Computed values

## GaBaF6 in #166
DFT (r2SCAN) results
Ga quadrupolar coupling constant CQ (absolute value): 7.13 MHz
highest pure quadrupole resonance frequency of gallium: 3.57 MHz
principal EFG component Vzz at the F site: -7.38 ×10²¹ V/m²
asymmetry parameter η of the F EFG tensor: 0.15